Simulation summary

Q: What does r2SCAN give for PdNiAgIn2 (space group P3m1) (at 8 GPa)?
A: The lattice parameter a is 4.278 Å, the c is 5.360 Å, the density is 9.824 g/cm^3, the average nearest-neighbour interatomic distance is 2.599 Å, the shortest Ag nearest-neighbour distance is 2.679 Å and the longest center-to-vertex distance in the Ag coordination polyhedron is 2.931 Å.